Computed values

Task: estimate the HSE12s result for Sc2TiAlC (P4/mmm).
Answer: average DOS within approximately ±0.2 eV of the Fermi level 0.388 states/eV per atom

Task: estimate the HSEsol result for AuCu4Sb (F-43m).
Answer: average DOS within approximately ±0.2 eV of the Fermi level 0.155 states/eV per atom

Task: estimate the MS-PBEl result for Ti4N3 (Cmmm).
Answer: average DOS within approximately ±0.2 eV of the Fermi level 0.497 states/eV per atom

Q: What does rVV10+SOC give for VSTe (P3m1)?
A: The average DOS within approximately ±0.2 eV of the Fermi level is 0.832 states/eV per atom, the largest atomic spin magnetic moment is 1.200 Bohr magnetons and the magnitude of the largest atomic orbital magnetic moment is 0.021 Bohr magnetons.